Computed values

Ti2MoPd (#225), (110)-oriented surface, 6.6 Å film; DFT-r2SCAN; density of states within about 0.2 eV of the Fermi level: 0.879 states/eV per atom
Fe5Co3Pt2 (P4/mmm); DFT-PBEsol; density of states within about 0.2 eV of the Fermi level: 0.787 states/eV per atom; spin polarisation near the Fermi level: -56.94 %; shear modulus (Hill average): 93.74 GPa; Young's modulus (Hill average): 245.8 GPa; elastic constant C11: 328.7 GPa; elastic constant C12: 120.9 GPa